Calculations on the surface reaction CHCHCHCHCCHCH* + O* ⟶ CHCHCCHCHCHC* + OH* on the Rh(100) slab with r²SCAN+rVV10//rev-vdW-DF2 (remark: the same calculation in rev-vdW-DF2 missed its lab check) yield an activation barrier from reactants adsorbed at infinite separation of 0.94 eV.
Calculations on the reaction Ru(cymene)(chd)* + O* → Ru(cymene)* + cyclo[CH(O)CH2CH2CHCHCH]* on Ru(10-11) (chd: 1,3-cyclohexadiene, cymene: p-cymene) with r²SCAN+rVV10//rev-vdW-DF2 (remark: the same calculation in rev-vdW-DF2 missed its lab check; the path may rise further; a much lower path may exist; only an estimate, as no saddle converged) yield an activation barrier from reactants adsorbed at infinite separation of 2.02 eV.
Calculations on the surface reaction CHC(O)CC(O)O* + O* ⟶ CC(O)CC(O)O* + OH* on the Ir(100) slab with r²SCAN+rVV10//rev-vdW-DF2 (remark: the same calculation in rev-vdW-DF2 missed its lab check; a lower minimum lies just before the saddle) yield an activation barrier from reactants adsorbed at infinite separation of 0.74 eV.
With rev-vdW-DF2, we obtain for the reaction AlF* + H* → Al* + HF* on Al-terminated D023-ZrAl3(110) (remark: this method missed its lab check; a lower path, on which other bonds change too, may exist) an activation barrier from reactants adsorbed at infinite separation of 2.07 eV.
Calculations on the elementary step Al(N(CH3)2)3* + NiCl2* → Al(N(CH3)2)3Cl* + NiCl* over Ni2Al3(10-11) with Al termination with rev-vdW-DF2 (remark: this method missed its lab check) yield an activation barrier from reactants adsorbed at infinite separation of 1.15 eV.
With optB88-vdW//rev-vdW-DF2, we obtain for the surface reaction MoO2(CH3)I* + H* ⟶ MoO2I* + CH4* on the Mo(111) slab (remark: the same calculation in rev-vdW-DF2 missed its lab check) an activation barrier from reactants adsorbed at infinite separation of 0.86 eV.